## Ru₂Al₃ (I4/mmm), unsupported (101) film with a thickness of 1.86 nm, made, 31 atomic planes thick, aluminum outermost on each side, initially 0.58 Å from the aluminum plane beneath, conduction along [010] at 300 K, decomposed by atomic-sphere weights
DFT (r2SCAN) results
fraction of the ballistic conductance carried by layer 1 from the top (Al): 0.7 %
fraction of the ballistic conductance carried by layer 2 from the top (Al): 1.5 %
fraction of the ballistic conductance carried by layer 3 from the top (Ru): 13.2 %
fraction of the ballistic conductance carried by layer 4 from the top (Ru): 5.6 %
fraction of the ballistic conductance carried by layer 5 from the top (Al): 0.7 %
fraction of the ballistic conductance carried by layer 6 from the top (Al): 0.4 %